DFT results

| formula | space group | system | theory | remark | result |
|---|---|---|---|---|---|
| MgZnHf2O6 | R3 | neutral Hf vacancy (site 1 of 2), 40-atom cell | DFT-PBE | - | total spin magnetic moment of the cell 4.001 Bohr magnetons; largest on-site spin moment 0.518 Bohr magnetons |
| orthorhombic HfPdSi | Pnma | - | DFT-HSE06 | - | computed E_LUMO − E_HOMO 0.000 eV |
| cubic Laves phase Cr2Nb | - | Mo substituting for Cr, site fraction 1/16 | DFT-PBEsol | - | lattice parameter a 6.904 Å; doped-site bond distance d_avg, averaged over the 6 nearest neighbours 2.497 Å; volume change per atom 1.499 % |
| osbornite (NTi) | - | neutral vacant Ti site, 32-atom host supercell | DFT-PBEsol | doubtful: the result may have an error that comes from the set-up or the analysis | electronic density of states near the Fermi level (within about 0.4 eV) 0.425 states/eV per atom |